Calculated properties

YHf3Rh4 [R-3m] by r2SCAN meta-GGA (remark: metallic, and in good metals electrons carry most of the heat) → bulk over shear modulus 2.57, longitudinal sound speed 4.03 km/s, transverse sound speed 2.04 km/s, mean sound speed 2.29 km/s, Debye temperature 257 K, minimum lattice thermal conductivity 0.64 W/(m K)
TmCu4Al8 [I4/mmm] by r2SCAN meta-GGA (remark: metallic, and in good metals electrons carry most of the heat) → bulk over shear modulus 1.58, longitudinal sound speed 6.22 km/s, transverse sound speed 3.65 km/s, mean sound speed 4.04 km/s, Debye temperature 490 K, minimum lattice thermal conductivity 1.2 W/(m K)
Y2SiB3 [Fmmm] by r2SCAN meta-GGA (remark: metallic, and in good metals electrons carry most of the heat) → bulk over shear modulus 1.08, longitudinal sound speed 8.23 km/s, transverse sound speed 5.30 km/s, mean sound speed 5.82 km/s, Debye temperature 724 K, minimum lattice thermal conductivity 1.8 W/(m K)
ZnInAlTe3Se [P1] by r2SCAN+rVV10 → bulk over shear modulus 1.80, longitudinal sound speed 3.46 km/s, transverse sound speed 1.95 km/s, mean sound speed 2.17 km/s, Debye temperature 208 K, minimum lattice thermal conductivity 0.42 W/(m K)